We ran r²SCAN on a CoYGe(100) slab (space group Pnma, no. 62) (terminated by Y over Co) and found that its local magnetic moment of the topmost Co atoms is 1.08 Bohr magnetons.

We ran HSE06 on a configurationally random alloy of Fe$_{0.25}$Ga$_{1.75}$O$_{3}$ (space group R-3c, no. 167) and found that its computed band gap E$_{g}$ is 3.74 eV.

When a random alloy of W0.85V0.15S2 (space group R3m) is calculated with r²SCAN+rVV10, the mixing enthalpy ΔH$_{mix}$ is 6.3 meV/atom, the regular-solution interaction parameter is 0.148 eV per shared site, the ρ is 7.08 g cm⁻³ and the relative volume of mixing ΔV$_{mix}$/V$_{Vegard}$ is -1.2 %.

When the Se self-interstitial in In$_{2}$TeSe$_{2}$ (space group I4$_{1}$md, no. 109) is calculated with HSE06 (remark: further charges may be stable), the trap level E$_{t}$ − E$_{v}$ (0/2−) is 2.08 eV and the trap depth E$_{c}$ − E$_{t}$ (0/2−) is 0.12 eV.

When Mo on Nb's site in Ba4Nb2O9 (space group P63/m) is calculated with r²SCAN with HSE06 band edges (remark: further charges may be stable; Its formation energy is below zero at every Fermi level, so either the crystal takes up this defect in bulk, or a competing phase that would limit it isn't listed), the number of unpaired electrons (q = +1) is 0.00, the number of unpaired electrons (q = 0) is 1 and the number of unpaired electrons (q = -1) is 0.00.

We ran r²SCAN on a GaCaLiN$_{2}$(102) slab (space group P2$_{1}$/c, no. 14) (terminated by LiGa over N) and found that its surface energy is 0.93 J/m2.

We ran r²SCAN on a Co$_{2}$TiB$_{4}$(011) slab (space group Immm, no. 71) (terminated by Co over B) and found that its workfunction is 4.80 eV.

When a substitutional F impurity at the S site in Be$_{2}$ZnS$_{3}$ (space group Fdd2, no. 43) (Wyckoff site 16b, x = 0.02, y = 0.42, z = 0.62, growth conditions minimizing the defect formation energy) is calculated with r²SCAN with HSE06 band edges, the formation energy ΔE$_{f}$ with the Fermi level at the center of the bandgap is 1.72 eV.

When a substitutional F impurity at the S site in TmCsS$_{2}$ (space group R-3m, no. 166) (defect formation energy minimized over growth conditions) is calculated with r²SCAN+rVV10 with HSE06 band edges, the formation energy (charge +1, Fermi level at VBM) is -1.91 eV and the formation energy (charge 0, Fermi level at VBM) is 1.05 eV.

When O vacancy in C2H6O2 (space group P212121) (site 4a at 0.01 0.65 0.89) is calculated with r²SCAN+rVV10 with HSE06 band edges (remark: Its formation energy is below zero at every Fermi level, so either the crystal takes up this defect in bulk, or a competing phase that would limit it isn't listed), the ZPL for capture of a valence-band hole (initial charge state -1) is 7.16 eV, the relaxation energy for hole capture in charge state -1 is 0.63 eV, the average vibrational quantum for hole capture by a center of charge -1 is 199 meV, the classical hole capture barrier from the configuration coordinate diagram (initial charge -1) is 17.01 eV, the emission maximum assuming radiative hole capture by a center of charge -1 is 6.53 eV and the emission linewidth at 300 K for hole capture by the -1 charge state is 0.83 eV.

We ran HSE06 on a substitutional Al impurity at the Ge site in CaLi$_{2}$GeO$_{4}$ (space group I-42m, no. 121) and found that its trap level E$_{t}$ − E$_{v}$ (+/0) is 1.09 eV, its trap depth E$_{c}$ − E$_{t}$ (+/0) is 5.09 eV, its trap level E$_{t}$ − E$_{v}$ (0/−) is 1.15 eV and its trap depth E$_{c}$ − E$_{t}$ (0/−) is 5.03 eV.

When O vacancy in ZnInGaO4 (space group R3m) (site 3a at 0 0 0.36) is calculated with r²SCAN with HSE06 band edges (remark: further charges may be stable), the ZPL for capture of a valence-band hole (initial charge state 0) is 2.50 eV, the relaxation energy for hole capture in charge state 0 is 0.95 eV, the average vibrational quantum for hole capture by a center of charge 0 is 35 meV, the HR factor S, lower limit (h⁺ capture, charge state 0) is 26.8, the classical hole capture barrier from the configuration coordinate diagram (initial charge 0) is 0.63 eV and the emission maximum assuming radiative hole capture by a center of charge 0 is 1.55 eV.

We ran PBE0 on an O monovacancy adjacent to a substitutional Hf impurity at the Si site in α-quartz SiO$_{2}$ (remark: Hf_Si–v_O(+2) may not be converged) and found that its pair binding energy (($\mathrm{Hf_{Si}}$-$\mathrm{V_{O}}$)$^{2+}$ from $\mathrm{Hf_{Si}}^{0}$ + $\mathrm{V_{O}}^{2+}$, > 0 is attractive) is 1.61 eV.

We ran r²SCAN+U on a V$_{6}$Fe$_{4}$Mn$_{3}$O$_{24}$(01-1) slab (space group P-1, no. 2) (terminated by O over half a layer of Mn$_{2}$O$_{2}$ and VO$_{2}$) and found that its displacement of surface oxygen atoms away from the middle of the slab is -0.17 Å.

We ran r²SCAN on the (001) surface of Fe2As (space group P4/nmm) (ending in FeAs over 2 Fe) and found that its half the trace of the surface stress tensor (tensile positive) is 1.6 N/m.

When a La monovacancy in ZnLa$_{2}$BaS$_{5}$ (space group I4/mcm, no. 140) (defect formation energy minimized over growth conditions) is calculated with r²SCAN with HSE06 band edges (remark: further charges may be stable), the formation energy ΔE$_{f}$ with the Fermi level at the center of the bandgap is 1.09 eV.